Calculated properties

Within DFT-PBEsol, SrPtO3 (space group P6322, no. 182) is found to have a C33 of 304.4 GPa, a C44 of 45.70 GPa, a frequency of the highest optical mode at Γ in the computed cell of 624.1 cm⁻¹, a νH of 0.312, a polycrystalline longitudinal sound velocity of 4.623 km s⁻¹ and a transverse elastic wave velocity in the polycrystal of 2.417 km s⁻¹.
Within DFT-PBEsol, Rb2AsBr5 (space group I4mm) is found to have a C33 of 17.02 GPa, a C44 of 7.82 GPa, a frequency of the highest optical mode at Γ in the computed cell of 275.6 cm⁻¹, a νH of 0.264, a polycrystalline longitudinal sound velocity of 2.288 km s⁻¹ and a transverse elastic wave velocity in the polycrystal of 1.296 km s⁻¹.
Within DFT-PBEsol, Zn4Ag4Ge (space group I4/mmm, no. 139) is found to have a C33 of 114.7 GPa, a C44 of 25.55 GPa, a νH of 0.403, a polycrystalline longitudinal sound velocity of 3.809 km s⁻¹, a transverse elastic wave velocity in the polycrystal of 1.539 km s⁻¹ and a θD from elastic constants of 207.6 K.
Within DFT (LDA), Zr2S3Te (space group P3m1, no. 156) is found to have a C33 of 42.90 GPa, a C44 of 6.80 GPa and a νH of 0.284.
Within DFT-PBEsol, K2ZnO2 (space group I4/mmm) is found to have a C33 of 99.17 GPa, a C44 of 10.05 GPa, a νH of 0.303, a polycrystalline longitudinal sound velocity of 4.301 km s⁻¹, a transverse elastic wave velocity in the polycrystal of 2.284 km s⁻¹ and a θD from elastic constants of 282.1 K.
Within DFT-PBEsol, BaAu2O2 (space group I41/amd, no. 141) is found to have a C33 of 172.1 GPa, a C44 of 1.69 GPa and a νH of 0.436.
Within DFT-PBEsol, LiAgPb2I6 (space group R3, no. 146) is found to have a C33 of 28.96 GPa, a C44 of 7.44 GPa, a νH of 0.370, a polycrystalline longitudinal sound velocity of 2.262 km s⁻¹, a transverse elastic wave velocity in the polycrystal of 1.027 km s⁻¹ and a θD from elastic constants of 104.3 K.
ZrTaSnSe6 (space group P3m1) was studied in rVV10, where its C33 equals 44.47 GPa, its C44 equals 10.53 GPa and its νH equals 0.258.
LaAg2Al3 (space group P6/mmm, no. 191) was studied in DFT-PBEsol, where its C33 equals 181.7 GPa, its C44 equals 58.63 GPa, its νH equals 0.254, its polycrystalline longitudinal sound velocity equals 5.155 km s⁻¹, its transverse elastic wave velocity in the polycrystal equals 2.962 km s⁻¹ and its θD from elastic constants equals 364.7 K.
Lu2PdAg (space group P4/mmm, no. 123) was studied in DFT (r2SCAN), where its C33 equals 121.7 GPa, its C44 equals 38.80 GPa, its νH equals 0.329, its polycrystalline longitudinal sound velocity equals 3.550 km s⁻¹, its transverse elastic wave velocity in the polycrystal equals 1.794 km s⁻¹ and its θD from elastic constants equals 216.9 K.
YAgSn (space group P-6m2, no. 187) was studied in DFT-PBEsol, where its C33 equals 102.0 GPa, its C44 equals 54.48 GPa, its frequency of the highest optical mode at Γ in the computed cell equals 179.0 cm⁻¹, its intraband plasma frequency ωp (isotropic average) equals 2.095 eV, its Drude ħω_p (ab-plane component) equals 2.408 eV and its c-axis unscreened plasma energy equals 1.252 eV.
AlNbMo4 (space group P-3m1, no. 164) was studied in hybrid DFT (HSE06), where its C33 equals 382.5 GPa, its C44 equals 73.22 GPa, its νH equals 0.341, its polycrystalline longitudinal sound velocity equals 6.155 km s⁻¹, its transverse elastic wave velocity in the polycrystal equals 3.025 km s⁻¹ and its θD from elastic constants equals 404.0 K.
Within DFT-PBEsol, Ti2Ru3AgAl2 (space group I-4m2, no. 119) is found to have a C33 of 268.7 GPa, a C44 of 104.5 GPa, a νH of 0.314, a polycrystalline longitudinal sound velocity of 6.201 km s⁻¹, a transverse elastic wave velocity in the polycrystal of 3.230 km s⁻¹ and a θD from elastic constants of 445.1 K.
Within DFT-PBEsol, RbLuO2 (space group P63/mmc, no. 194) is found to have a C33 of 172.1 GPa, a C44 of 34.17 GPa, a νH of 0.254, a polycrystalline longitudinal sound velocity of 4.647 km s⁻¹, a transverse elastic wave velocity in the polycrystal of 2.668 km s⁻¹ and a θD from elastic constants of 350.2 K.
Ta3NbS8 (space group R-3m, no. 166) was studied in rVV10, where its C33 equals 53.12 GPa, its C44 equals 5.52 GPa and its νH equals 0.295.
Rb4Na2PAs (space group P-6m2) was studied in DFT-PBEsol, where its C33 equals 19.47 GPa, its C44 equals 9.73 GPa, its νH equals 0.251, its polycrystalline longitudinal sound velocity equals 3.011 km s⁻¹, its transverse elastic wave velocity in the polycrystal equals 1.737 km s⁻¹ and its θD from elastic constants equals 177.2 K.
LuIrSi3 (space group I4mm, no. 107) was studied in DFT-PBEsol, where its C33 equals 252.6 GPa, its C44 equals 56.67 GPa, its νH equals 0.330, its polycrystalline longitudinal sound velocity equals 4.872 km s⁻¹, its transverse elastic wave velocity in the polycrystal equals 2.455 km s⁻¹ and its θD from elastic constants equals 322.3 K.
InY2AlN4 (space group I-4, no. 82) was studied in DFT-PBEsol, where its C33 equals 146.4 GPa, its C44 equals 70.44 GPa, its νH equals 0.373, its polycrystalline longitudinal sound velocity equals 6.028 km s⁻¹, its transverse elastic wave velocity in the polycrystal equals 2.715 km s⁻¹ and its θD from elastic constants equals 368.7 K.
Within hybrid DFT (HSE06), LaY4Au (space group P4/mmm, no. 123) (remark: doubtful: it relaxed to a cell whose proportions differ from the given one's by over 8%) is found to have a C33 of 60.29 GPa, a C44 of 29.29 GPa, a νH of 0.280, a polycrystalline longitudinal sound velocity of 3.451 km s⁻¹, a transverse elastic wave velocity in the polycrystal of 1.909 km s⁻¹ and a θD from elastic constants of 200.6 K.
Sc3Al2N5 (space group I4/mmm) was studied in DFT-PBEsol, where its C33 equals 405.8 GPa, its C44 equals 188.1 GPa, its νH equals 0.194, its polycrystalline longitudinal sound velocity equals 10.31 km s⁻¹, its transverse elastic wave velocity in the polycrystal equals 6.353 km s⁻¹ and its θD from elastic constants equals 961.8 K.
Within DFT-PBEsol, CsBaCO3F (space group P-6m2, no. 187) is found to have a C33 of 77.63 GPa, a C44 of 11.90 GPa, a νH of 0.318, a polycrystalline longitudinal sound velocity of 3.856 km s⁻¹, a transverse elastic wave velocity in the polycrystal of 1.993 km s⁻¹ and a θD from elastic constants of 247.5 K.
YAgCuSi2 (space group I-4m2, no. 119) was studied in hybrid DFT (HSE06), where its C33 equals 201.4 GPa, its C44 equals 84.07 GPa, its νH equals 0.238, its polycrystalline longitudinal sound velocity equals 5.735 km s⁻¹, its transverse elastic wave velocity in the polycrystal equals 3.365 km s⁻¹ and its θD from elastic constants equals 430.7 K.
Within DFT-PBEsol, YTaN2 (space group P63/mmc, no. 194) is found to have a C33 of 521.3 GPa, a C44 of 183.1 GPa, a νH of 0.228, a polycrystalline longitudinal sound velocity of 6.902 km s⁻¹, a transverse elastic wave velocity in the polycrystal of 4.096 km s⁻¹ and a θD from elastic constants of 592.8 K.
Within hybrid DFT (HSE06), LaSc2NS2 (space group P-3m1) is found to have a C33 of 208.2 GPa, a C44 of 93.13 GPa, a νH of 0.250, a polycrystalline longitudinal sound velocity of 6.567 km s⁻¹, a transverse elastic wave velocity in the polycrystal of 3.793 km s⁻¹ and a θD from elastic constants of 484.8 K.